Q: What does r2SCAN meta-GGA give for Ag₈In₃(100) surface (C2/m) (13.5 Å thick film)?
A: The surface energy is 0.97 J/m².

Q: What does r²SCAN+rVV10 give for Ca3Ag2Al7 (R-3m) (remark: doubtful: it includes the strain energy of another functional's geometry)?
A: The formation energy is -0.33 eV per atom.